Calculated properties

formula & space group & functional & result \\
\hline
CaU(PO₄)₂ & Pnma & HSE06 & high-frequency dielectric constant 3.18; refractive index 1.78; linear birefringence 0.106; below-bandgap Fresnel reflectance 0.079; electronic polarisability 15.0 Å³ per formula unit \\
ZnInAlTe₄ & I-4 & HSE06 & high-frequency dielectric constant 7.69; refractive index 2.77; linear birefringence 0.002; below-bandgap Fresnel reflectance 0.221; electronic polarisability 37.0 Å³ per formula unit \\
Bi₂Ge₂Te₅ & R3m & r2SCAN and r2SCAN+rVV10 & high-frequency dielectric constant 30.8; ionic contribution to the dielectric constant 27.0; refractive index 5.55; linear birefringence 1.113; below-bandgap Fresnel reflectance 0.482; electronic polarisability 61.9 Å³ per formula unit \\
ScAl₂CON & R-3m & r2SCAN & high-frequency dielectric constant 6.70; ionic contribution to the dielectric constant 12.3; refractive index 2.59; linear birefringence 0.214; below-bandgap Fresnel reflectance 0.196; electronic polarisability 10.4 Å³ per formula unit \\